DFT results

* am-InGaZnO4, In atom (neighbours O at 2.01, 2.10 and 2.15 Å; H at 1.78 Å; nearest metal Ga at 3.17 Å; 1.78 Å from the defect) at an O vacancy holding two H (charge 0; as two H on metals; the missing O was bonded to 3 In and 1 Zn; nearest metals In at 2.1 Å, In at 2.3 Å, Zn at 2.3 Å, In at 2.4 Å and Zn at 2.9 Å): HSE06 ΔSCF on r2SCAN geometries (remark: not checked against measurements; a learned potential made the glass; includes a lasting rearrangement of the glass) ΔE_B(In 3d) with respect to the pristine-film In average 0.15 eV